According to r²SCAN, intermetallic CaPd₄CuGa₂ (space group R-3m, No. 166) has an optical dielectric constant (real part, 633 nm) of -5.1 and an optical dielectric constant (imaginary part, 633 nm) of 14.

According to r²SCAN+rVV10 shifted to the HSE06 gap, C₇H₁₂Cl₃NO₄S (space group P-1, No. 2) has a n (λ = 589 nm, E at 32° to a) of 1.64, a refractive index at 589 nm at 29° to the c axis of 1.69 and a 589 nm refractive index along an indicatrix axis inclined at 14° to b of 1.74.

According to r²SCAN, intermetallic Sc₄Rh₅Cu (space group P4/mmm, No. 123) has an intraband plasma frequency of 4.17 eV, a root-mean-square Fermi velocity of 5.19 ×10⁵ m/s, an interconnect figure of merit ρλ of 16.0 ×10⁻¹⁶ Ω m², a plasma frequency along the direction where it is lowest of 3.80 eV, a largest principal plasma frequency of 4.83 eV and a ρλ along the most favorable axis of 13.0 ×10⁻¹⁶ Ω m².

According to r²SCAN, RbPmMo₂O₈ (rubidium promethium molybdenum oxide) (space group P-3m1, No. 164) has a CBM effective mass of 1.60 m0.

At the r²SCAN level, intermetallic TaNb₄W₄ (space group I4/mmm, No. 139) shows a ρ × λ (worst axis) of 10.0 ×10⁻¹⁶ Ω m².

According to r²SCAN, SrLaScO₄ (strontium lanthanum scandium oxide) (space group Cmc2₁, No. 36) has a principal EFG component Vzz at the Sr site of 6.15 ×10²¹ V/m², an EFG asymmetry (Sr) of 0.95, a Sr quadrupolar coupling magnitude of 45.4 MHz, a highest NQR transition frequency for Sr of 6.97 MHz, a principal EFG component Vzz at the La site of -14.6 ×10²¹ V/m² and an EFG asymmetry (La) of 0.36.

According to r²SCAN, TlAg₂VS₄ (thallium silver vanadium sulfide) (space group I-42m, No. 121) has an E(VB) − E(VB−1) of 0.65 eV.

At the r²SCAN level, intermetallic HfIr₂Al₃ (space group Pmc2₁, No. 26) shows a stiffness coefficient c44 of 70.4 GPa, a stiffness coefficient c55 of 82.5 GPa and a stiffness coefficient c66 of 82.5 GPa.